* triclinic C₁₈H₂₀N₄O₄ (P1): r2SCAN+rVV10 shear modulus 6.2 GPa, Young's modulus 16.5 GPa, Poisson ratio 0.33, density 1.47 g/cm³, hydrostatic bulk modulus 15.4 GPa, universal anisotropy index 2.7
* monoclinic C₂H₅ClN₆PbS (P2₁/c): r2SCAN+rVV10 shear modulus 9.1 GPa, Young's modulus 24.5 GPa, Poisson ratio 0.34, density 3.36 g/cm³, hydrostatic bulk modulus 25.2 GPa, universal anisotropy index 3.1
* orthorhombic ZrWCr intermetallic (Imma): r2SCAN shear modulus 65.7 GPa, Young's modulus 173 GPa, Poisson ratio 0.32, density 10.6 g/cm³, hydrostatic bulk modulus 151 GPa, universal anisotropy index 0.24
* tetragonal Ba₂SrMg₃ intermetallic (P4/mmm): r2SCAN shear modulus 11.5 GPa, Young's modulus 28.5 GPa, Poisson ratio 0.23, density 2.99 g/cm³, hydrostatic bulk modulus 17.9 GPa, universal anisotropy index 2.0
* Y4ScAg3 (Pmmm): r2SCAN shear modulus 23.9 GPa, Young's modulus 63.5 GPa, Poisson ratio 0.33, density 6.03 g/cm³, hydrostatic bulk modulus 61.4 GPa, universal anisotropy index 0.88
* monoclinic CuAgAu intermetallic (C2/m): r2SCAN shear modulus 33.4 GPa, Young's modulus 92.6 GPa, Poisson ratio 0.39, density 13.2 g/cm³, hydrostatic bulk modulus 133 GPa, universal anisotropy index 1.2
* tetragonal CeMnSi (cerium manganese silicide) (P4/nmm): r2SCAN shear modulus 48.3 GPa, Young's modulus 115 GPa, Poisson ratio 0.19, density 5.88 g/cm³, hydrostatic bulk modulus 61.3 GPa, universal anisotropy index 0.32
* ahlfeldite (NiSeO₃·2H₂O): r2SCAN+U shear modulus 27.5 GPa, Young's modulus 70.7 GPa, Poisson ratio 0.29, density 3.53 g/cm³, hydrostatic bulk modulus 52.6 GPa, universal anisotropy index 0.97 [observed: density = 3.51 g/cm³ (ahlfeldite, calculated from X-ray cell)]
* orthorhombic Ca₂In₂O₅ (calcium indium oxide) (Pnma): r2SCAN shear modulus 46.4 GPa, Young's modulus 122 GPa, Poisson ratio 0.31, density 5.07 g/cm³, hydrostatic bulk modulus 106 GPa, universal anisotropy index 0.16
* hexagonal CsLuS₂ (cesium lutetium sulfide) (P6₃/mmc): r2SCAN+rVV10 shear modulus 30.8 GPa, Young's modulus 76.7 GPa, Poisson ratio 0.24, density 5.67 g/cm³, hydrostatic bulk modulus 49.9 GPa, universal anisotropy index 0.05
* EuAl2Si2 (P-3m1): r2SCAN shear modulus 44.9 GPa, Young's modulus 110 GPa, Poisson ratio 0.22, density 4.06 g/cm³, hydrostatic bulk modulus 64.2 GPa, universal anisotropy index 0.34
* orthorhombic NbCo₂B₂ (niobium cobalt boride) (Cmc2₁): r2SCAN shear modulus 147 GPa, Young's modulus 374 GPa, Poisson ratio 0.27, density 8.01 g/cm³, hydrostatic bulk modulus 273 GPa, universal anisotropy index 0.52
* cubic Y₃Au₃Bi₄ intermetallic (I4̄3d): r2SCAN+rVV10 shear modulus 39.0 GPa, Young's modulus 101 GPa, Poisson ratio 0.29, density 11 g/cm³, hydrostatic bulk modulus 80.7 GPa, universal anisotropy index 0.00
* rhombohedral BaHfAs₂ (barium hafnium arsenide) (R3̄m): r2SCAN+rVV10 shear modulus 44.1 GPa, Young's modulus 110 GPa, Poisson ratio 0.24, density 7.36 g/cm³, hydrostatic bulk modulus 71.2 GPa, universal anisotropy index 1.2
* rhombohedral CoPtO₂ (platinum cobaltate) (R3̄m): r2SCAN+U shear modulus 119 GPa, Young's modulus 311 GPa, Poisson ratio 0.30, density 11.6 g/cm³, hydrostatic bulk modulus 254 GPa, universal anisotropy index 0.84
* trigonal La₃P₂ (lanthanum phosphide) (P3̄m1): r2SCAN+rVV10 shear modulus 20.2 GPa, Young's modulus 52.8 GPa, Poisson ratio 0.31, density 5.00 g/cm³, hydrostatic bulk modulus 44.9 GPa, universal anisotropy index 0.66
* cubic Sr₄MgRh₃O₁₂ (strontium magnesium rhodium oxide) (Im3̄m): r2SCAN shear modulus 74.8 GPa, Young's modulus 193 GPa, Poisson ratio 0.29, density 5.96 g/cm³, hydrostatic bulk modulus 152 GPa, universal anisotropy index 0.02
* trigonal Mg₂Rh₃Sn intermetallic (P3̄m1): r2SCAN shear modulus 85.3 GPa, Young's modulus 216 GPa, Poisson ratio 0.27, density 8.65 g/cm³, hydrostatic bulk modulus 154 GPa, universal anisotropy index 0.09
* SrPtZn (P63/mmc): r2SCAN shear modulus 25.7 GPa, Young's modulus 68.2 GPa, Poisson ratio 0.33, density 8.20 g/cm³, hydrostatic bulk modulus 59.6 GPa, universal anisotropy index 0.42
* tetragonal YTiPd₆ intermetallic (P4/mmm): r2SCAN shear modulus 72.8 GPa, Young's modulus 190 GPa, Poisson ratio 0.30, density 10.1 g/cm³, hydrostatic bulk modulus 162 GPa, universal anisotropy index 0.29
* Ag2CoF5 (Pbam): r2SCAN+U+rVV10 shear modulus 23.4 GPa, Young's modulus 64.2 GPa, Poisson ratio 0.37, density 6.37 g/cm³, hydrostatic bulk modulus 78.3 GPa, universal anisotropy index 0.48
* tetragonal Ti₆C₂N (P4₂/mnm): r2SCAN shear modulus 123 GPa, Young's modulus 307 GPa, Poisson ratio 0.25, density 4.68 g/cm³, hydrostatic bulk modulus 202 GPa, universal anisotropy index 0.19
* hexagonal K₂Mn₃V₂O₈(CO₃) (P6₃/m): r2SCAN+U shear modulus 33.8 GPa, Young's modulus 88.2 GPa, Poisson ratio 0.31, density 3.40 g/cm³, hydrostatic bulk modulus 75.4 GPa, universal anisotropy index 0.17
* AgNi2Se3 (P-3m1): r2SCAN shear modulus 23.2 GPa, Young's modulus 62.3 GPa, Poisson ratio 0.34, density 6.96 g/cm³, hydrostatic bulk modulus 63.1 GPa, universal anisotropy index 1.7